Computed values

Compound  System  Theory  Remark  ¹¹⁵In NMR quadrupolar coupling parameter C_Q [MHz]
low-density a-InGaZnO4 (ρ = 4.75 g/cm³)  In atom (bonded to 6 O at 2.05 to 2.33 Å), quenched sample no. 1, free of defects  r2SCAN with semicore states  such values missed their lab check, which had only other elements; a learned potential made the glass  -252